TaVO5 (Pnma) by r2SCAN+U → G-modulus 47 GPa, modulus of elasticity 126 GPa
MgZrInB3 (R-3m) by r2SCAN meta-GGA → G-modulus 63 GPa, modulus of elasticity 161 GPa
Pt2BiSb (Pmmn) by r2SCAN+rVV10 → G-modulus 34 GPa, modulus of elasticity 95 GPa
Lu3BiS6 (C2/m) by r2SCAN+rVV10 → G-modulus 20 GPa, modulus of elasticity 50 GPa
Li4Ba6Sr6Ag2Sc6Hf3O24Te6 (F222) by r2SCAN meta-GGA → G-modulus 58 GPa, modulus of elasticity 142 GPa
CdIn4As4Se (R3m) by r2SCAN+rVV10 → G-modulus 25 GPa, modulus of elasticity 67 GPa
Sc2In2N (R-3m) by r2SCAN meta-GGA → G-modulus 38 GPa, modulus of elasticity 101 GPa
MgHfZr4N6 (Cmmm) by r2SCAN meta-GGA → G-modulus 176 GPa, modulus of elasticity 427 GPa